crystal	space group	method	remark	result
C13H14N2O5S	P-1	r2SCAN+rVV10	-	average volume per atom 9.6 Å3/atom
Ba5Pd2	C2/c	r2SCAN	elastically unstable	stiffness coefficient c46 0.4 GPa
TiV2Cr2	Cmcm	r2SCAN	-	mean Ti Bader volume 11.0 Å3; mean V Bader volume 13.3 Å3; mean Cr Bader volume 15.6 Å3
RbNaTl2I4	P2/m	r2SCAN+rVV10	-	dNN(Na–I) 3.33 Å; dNN(Tl–I) 3.42 Å; dNN(Rb–I) 3.51 Å
Pt3Se4	R-3m	r2SCAN+rVV10	-	absorptive part of the interband relative permittivity at 3 eV 11; absorptive part of the interband relative permittivity at 5 eV 4.8
HfRuSi	Ima2	r2SCAN	-	plasma frequency 2.40 eV; rms band velocity at the Fermi level 3.28 ×10⁵ m/s; ρλ 31.4 ×10⁻¹⁶ Ω m²; lowest plasma frequency ωp 1.38 eV; maximum Drude plasma frequency 3.65 eV; ρλ along the most favorable axis 15.1 ×10⁻¹⁶ Ω m²
TiMo2B2	P4/mbm	r2SCAN	-	worst-axis ρ0λ 26.0 ×10⁻¹⁶ Ω m²
C9H11CdClN6O	P-1	r2SCAN+rVV10	-	energy separation ΔE to the next valence band 0.09 eV
Zn4MnSe5	Cm	r2SCAN	-	mean-field ordering temperature 163 K; asymptotic Curie temperature -168 K
HoFeSi	P4/nmm	r2SCAN	-	E_f -0.56 eV/atom
CaNi2Zn3	P6/mmm	r2SCAN	-	reflectance (λ = 450 nm) 50 %; reflectance (λ = 550 nm) 54 %; reflectance (λ = 633 nm) 59 %; reflectance (λ = 650 nm) 60 %
Bi2AmO4Br	P4/mmm	r2SCAN	-	per-atom electron population of the occupied Am(5f) states 6.2; Am 5f-band center vs. EF (occupied states) -0.54 eV; per-atom electron population of the occupied O(2p) states 4.9; O 2p-band center vs. EF (occupied states) -4.12 eV; per-atom electron population of the occupied Br(4p) states 5.5; Br 4p-band center vs. EF (occupied states) -3.43 eV